DFT results

DFT-r2SCAN gives a neutral Ga-on-Sb antisite in Ca4GaSb (P4/mmm) (24-atom cell) a near-Fermi-level density of states (DOS, window half-width ≈ 0.4 eV) of 0.612 states/eV per atom.
r²SCAN+rVV10 predicts that Nb at the Mo position (Nb_Mo) in Co₁₂Mo₂WTa (P6̄m2) (1/6 substitution) has a near-Fermi-level density of states (DOS, window half-width ≈ 0.4 eV) of 0.619 states/eV per atom, a near-EF spin polarization of -8.30 %, a total spin magnetic moment of the cell of 17.29 Bohr magnetons and a highest spin moment of any atom of 0.756 Bohr magnetons.
DFT (LDA) gives ZnNi₂Sc (P4/mmm) a near-Fermi-level density of states (DOS, window half-width ≈ 0.4 eV) of 0.456 states/eV per atom.
DFT-HSE06 gives Ir₆TiMg₅ (Immm) a near-Fermi-level density of states (DOS, window half-width ≈ 0.4 eV) of 0.316 states/eV per atom.
EV93 gives Ti₄HfC₅ (C2/m) a near-Fermi-level density of states (DOS, window half-width ≈ 0.4 eV) of 0.152 states/eV per atom.
DFT-r2SCAN predicts that Ir₄In₃YO₁₄ (R3̄m) has a near-Fermi-level density of states (DOS, window half-width ≈ 0.4 eV) of 0.379 states/eV per atom, a near-EF spin polarization of -28.16 % and a highest spin moment of any atom of 0.736 Bohr magnetons.
DFT-r2SCAN predicts that InAuNi₂ (P4/mmm) (remark: doubtful: the average over energy may be far from the value at the Fermi level itself, and can even change the other way) has a near-Fermi-level density of states (DOS, window half-width ≈ 0.4 eV) of 0.554 states/eV per atom.
DFT-HSE06 predicts that neutral Au on the Ag site (Au_Ag) in Ag₂Au₁₀Ca (P1̄) (supercell of 26 atoms) has a near-Fermi-level density of states (DOS, window half-width ≈ 0.4 eV) of 0.206 states/eV per atom.